{"formula": "Zr₃Ta₂C₅", "case": "(100) surface slab, thickness ≈ 14 Å, indexed as {211} in the underlying cubic cell, Mo substituted for the outermost Ta", "xc": "PBEsol+DMFT", "largest paramagnetic-state d-shell local moment at long times [μ_B]": 0.119, "largest instantaneous d-shell moment m_inst [μ_B]": 1.746, "quasiparticle mass renormalization": 1.024}
{"formula": "Mn₂Ga₂Sn (0001) surface", "sg": "P3̄m1, No. 164", "case": "9.9-Å-thick slab", "xc": "PBEsol+DMFT", "largest paramagnetic-state d-shell local moment at long times [μ_B]": 2.776, "largest instantaneous d-shell moment m_inst [μ_B]": 3.107}
{"formula": "Ti8Ta", "sg": "I4/mmm", "case": "(110) surface, 6.1 Å film", "xc": "PBEsol+DMFT", "largest paramagnetic-state d-shell local moment at long times [μ_B]": 0.384, "largest instantaneous d-shell moment m_inst [μ_B]": 1.734, "quasiparticle mass renormalization": 1.307}
{"formula": "Ta₂Nb₄VN₇", "sg": "P6̄m2, No. 187", "xc": "PBEsol+DMFT", "largest paramagnetic-state d-shell local moment at long times [μ_B]": 0.066, "largest instantaneous d-shell moment m_inst [μ_B]": 1.687}